α-cristobalite SiO2(101) surface with 4.9 single silanol groups per nm², Ga atom (in C4H11GaN2; bonded to 2 N, and to 2 O of the surface) of the adsorbed product of the step O-Ga(NMe2)2* + H → O-Ga(NMe2)(NMeCH2)* + H2 (earlier: Ga(NMe2)3 monomer binds at O-H and loses NMe2 as HNMe2), surface concentration Γ = 0.61 nm⁻²
functional: r2SCAN ΔSCF on r2SCAN+rVV10 geometries
remark: not checked against measurements; the product may have lower forms
core-level Ga 2p3/2 binding-energy shift (relative to Ga bonded to 3 N in gaseous Ga(NMe2)3): 1.00 eV
initial-state part of the Ga 2p3/2 shift (relative to Ga bonded to 3 N in gaseous Ga(NMe2)3): 1.27 eV
final-state (screening) part of the Ga 2p3/2 shift (relative to Ga bonded to 3 N in gaseous Ga(NMe2)3): -0.27 eV

bare, unpassivated (10-10) GaN, surface Ga atom (bonded to 4 N, and to Al of the adsorbate; 1.1 Å below the adsorbate-free surface's top heavy atom) beside reacted AlMe3 (split into CH3Al (on Ga and N) and 2 × CH3 (on Ga)), surface concentration Γ = 1.01 nm⁻²
functional: HSE06 ΔSCF on r2SCAN+rVV10 geometries
remark: its lab check passed, but had no case like this; other products may be lower
Ga 2p3/2 relative binding energy (substrate line set to zero): 0.22 eV

(2×1)-reconstructed Ge(100) surface with each dimer atom capped by one H, Ga atom (in C2H6Ga; bonded to 2 C, and to Ge of the surface) of the adsorbed product of the step Ge-H* + GaMe3 → Ge-GaMe2* + CH4, surface concentration Γ = 0.78 nm⁻²
functional: PBEsol ΔSCF on r2SCAN+rVV10 geometries
remark: not checked against measurements; the product may have lower forms
Ga 2p3/2 binding energy minus that of Ga bonded to 3 C in gaseous trimethylgallium: -1.47 eV

bare, unpassivated (110) GaAs, surface Ga atom (bonded to 3 As, and to N of the adsorbate; 0.4 Å below the adsorbate-free surface's top heavy atom) beside intact adsorbed N2H4, surface concentration Γ = 0.74 nm⁻²
functional: PBEsol ΔSCF on r2SCAN+rVV10 geometries
remark: its lab check passed, but had no case like this
Ga 2p3/2 relative binding energy (substrate line set to zero): 0.05 eV